Computed values

[r²SCAN] VNiGe in P-6m2, +4.5% shear strain between [0001] and [1-100] (remark: doubtful: two programs disagree under PBEsol): extinction coefficient at 589 nm = 2.514
[r²SCAN] BaPdF5 in Immm, orthorhombic: density of states within about 0.2 eV of the Fermi energy = 0.087 states/eV per atom
[PBEsol] Ta2Nb2Ni5 in Immm, on the lattice of Ta2Nb2Ir5: density of states within about 0.2 eV of the Fermi energy = 1.184 states/eV per atom, GH = 33.09 GPa, E_Hill = 87.23 GPa, Poisson's ratio (Voigt–Reuss–Hill average) = 0.318, longitudinal acoustic velocity (polycrystalline average) = 3.528 km s⁻¹, speed of sound (shear waves, polycrystal) = 1.822 km s⁻¹
[PBEsol] LiAlO2 in R3m, rhombohedral: calculated density = 2.711 g/cm3, average nearest-neighbor distance = 1.772 Å, lattice parameter a = 3.020 Å, c = 15.33 Å, ⟨d⟩ from the Li site to its 4 NNs = 1.927 Å [observed: LiAlO2 (γ, P41212): density = 2.61 g/cm³ (theoretical (X-ray) density, from crystallographic data)]